compound & symmetry & case & functional & remark & elastic-constant Debye temperature T$_{D}$ [K] \\
\hline
Zr$_{2}$Ti$_{2}$Mn$_{3}$Rh & No. 99 & 2 + 2 superlattice & PET-OMat-S (machine-learned potential) & doubtful: it relaxed to a cell whose proportions differ from the given one's by over 8% & 361.4 \\
Ta$_{2}$NbW$_{3}$ & No. 166 & - & GGA-PBEsol & - & 309.7 \\
Hf$_{2}$ZrTiN$_{2}$ & No. 6 & 1 + 1 superlattice & SevenNet-l3i5 (machine-learned potential) & - & 334.2 \\